Q: What does r2SCAN meta-GGA give for monoclinic InCdBa [C2/m]?
A: The mean atomic volume is 32.5 Å3/atom.

Task: estimate the r2SCAN meta-GGA result for rhombohedral Al2Se3O12 [R-3].
Answer: crystal density 3.61 g/cm^3, ΔE vs. competing phases -23 meV/atom and atomization energy per atom 4.29 eV/atom
When it is measured, the density is 3.56 g/cm³ (rhombohedral, powder).